mTASK run on BaSrCdB2O6 (Cm) (remark: doubtful) finished: hole effective mass (harmonic mean over directions) = 1.409 m_e
N12 run on Tl2LiYI6 (Fm-3m, no. 225) (remark: doubtful) finished: hole effective mass (harmonic mean over directions) = 0.934 m_e
BLYP run on K2Li2SSe (P4mm, no. 99) (remark: doubtful) finished: hole effective mass (harmonic mean over directions) = 1.191 m_e
GAM run on Al5P2AsSb2 (I-4m2, no. 119) (remark: doubtful) finished: hole effective mass (harmonic mean over directions) = 0.274 m_e
r2SCAN run on In4AlP4Sb (R3m, no. 160) finished: hole effective mass (harmonic mean over directions) = 0.226 m_e
mTASK run on Ba4AsBr5 (Immm) finished: hole effective mass (harmonic mean over directions) = 3.445 m_e
TASK run on Ca3PbS4 (P4/mmm) finished: hole effective mass (harmonic mean over directions) = 0.210 m_e
rVV10 run on Zr3S2Se4 (P3m1, no. 156) finished: hole effective mass (harmonic mean over directions) = 0.271 m_e, Voigt–Reuss–Hill shear modulus = 22.78 GPa, VRH-averaged elastic modulus E = 56.59 GPa, elastic stiffness coefficient c11 = 113.4 GPa, elastic stiffness coefficient c12 = 25.37 GPa
LDA run on AgAsCO (P21/m, no. 11) finished: hole effective mass (harmonic mean over directions) = 0.328 m_e, Voigt–Reuss–Hill shear modulus = 7.09 GPa, VRH-averaged elastic modulus E = 18.38 GPa, Poisson's ratio (Hill) = 0.296
r2SCAN run on CdIn2GeO6 (R3) (remark: doubtful) finished: hole effective mass (harmonic mean over directions) = 2.011 m_e
vdW-DF-C09 run on Na2TlBiBr6 (R3, no. 146) finished: hole effective mass (harmonic mean over directions) = 1.038 m_e
PBEsol run on Ti4Pt4Ge3Si (Pmm2, no. 25) finished: hole effective mass (harmonic mean over directions) = 0.674 m_e, Voigt–Reuss–Hill shear modulus = 66.61 GPa, VRH-averaged elastic modulus E = 176.8 GPa, Poisson's ratio (Hill) = 0.327, longitudinal sound speed in the polycrystalline material = 5.129 km s⁻¹
r2SCAN run on In2Ga2AlAs5 (R3m) finished: hole effective mass (harmonic mean over directions) = 0.093 m_e
HISS run on ZnGaAlS3O (P1, no. 1) finished: hole effective mass (harmonic mean over directions) = 1.071 m_e, Voigt–Reuss–Hill shear modulus = 35.44 GPa, VRH-averaged elastic modulus E = 90.37 GPa, max. Γ phonon freq. (computed cell) = 725.7 cm^-1, ΔH_mix relative to ZnGaAlS4 (I-4) and ZnGaAlO4 (I-4) = 44.80 meV per atom, Poisson's ratio (Hill) = 0.275
r2SCAN run on LaRhTe (F-43m, no. 216) finished: hole effective mass (harmonic mean over directions) = 0.220 m_e
EV93 run on ZnCdGeSe4 (I-4, no. 82) (remark: doubtful) finished: hole effective mass (harmonic mean over directions) = 1.164 m_e
WC run on Al4AsSb3 (P3m1) (remark: doubtful: the gap is so narrow that the bands may be inverted) finished: hole effective mass (harmonic mean over directions) = 0.199 m_e
LDA run on GaAlSTe2 (Cc) finished: hole effective mass (harmonic mean over directions) = 0.577 m_e
BLYP run on NaLi2Nb3O6 (Cm) finished: hole effective mass (harmonic mean over directions) = 0.741 m_e
r2SCAN run on NaSrSeCl (R3m, no. 160) (remark: doubtful) finished: hole effective mass (harmonic mean over directions) = 1.150 m_e
PBEsol+SOC run on La2AlGaO6 (R-3, no. 148) (remark: doubtful) finished: hole effective mass (harmonic mean over directions) = 1.611 m_e
mBJ run on Ga3AlSb3As (Pm, no. 6) finished: hole effective mass (harmonic mean over directions) = 0.141 m_e
PBEsol run on Ti2SnS6 (P-3m1, no. 164) (remark: doubtful: the gap is so narrow that the bands may be inverted) finished: hole effective mass (harmonic mean over directions) = 0.201 m_e
PBEsol run on ZnCdAlGa3O8 (P-1, no. 2) (remark: doubtful) finished: hole effective mass (harmonic mean over directions) = 1.937 m_e